DFT results

rev-vdW-DF2 run on Cu in place of one Ti atom 0.4 Å below the Si/Ti-terminated TiSi(210) surface, axes b < c < a finished: z(Cu) − z(top atoms of clean surface) = -0.57 Å, off-site displacement of Cu = 0.27 Å, minimum Cu–Si interatomic distance = 2.39 Å, minimum Cu–Ti interatomic distance = 2.90 Å, QTAIM charge of Cu = -0.12 e, maximal displacement magnitude among host atoms = 0.11 Å